Simulation summary

* pristine Pt(111), one impact of a neutral 4 eV Xe atom, angle to normal: 45°, impact parameters: 1.53 Å and 1.54 Å (two top-layer Pt atoms), slab temperature: 0 K, depth origin: topmost host atom, positive downward: r2SCAN molecular dynamics (remark: one trajectory, not a mean) PE gain (t = 148.3 fs) 1.57 eV, PE gain (t = 172.3 fs) 1.18 eV, PE gain (t = 244.3 fs) 0.94 eV, PE gain (t = 316.3 fs) 0.72 eV, PE gain (t = 352.3 fs) 0.55 eV, PE gain (t = 424.3 fs) 0.56 eV
* (2×1)-reconstructed Si(100) surface with one H per dimer atom, of which 0.8 per nm² are then replaced with F, recoil ejection of SiF from the surface, 8.685 eV of recoil energy imparted along the outward normal to the entire SiF moiety, attached via 3 Si–Si bonds with its Si lying 1.51 Å beneath the topmost atom, 1.18 nm² simulation cell, 0 K, single run: r2SCAN molecular dynamics PE gain (t = 103.3 fs) 6.75 eV, PE gain (t = 131.8 fs) 6.89 eV